{"formula": "Zr3AuIn2", "sg": "P4/mmm, no. 123", "xc": "r2SCAN", "volume [Å³ per atom]": 21}
{"formula": "Ni6InBi", "sg": "P4/mmm, no. 123", "xc": "r2SCAN", "unscreened Drude plasma energy [eV]": 2.16, "smallest principal Drude plasma energy ħω_p [eV]": 2.06, "lowest plasmon energy [eV]": 15.80, "−Re(ε)/Im(ε) at a wavelength of 633 nm": 0.70, "solar absorptance of an opaque sample [%]": 35, "daylight transmission at 10 nm thickness [%]": 27}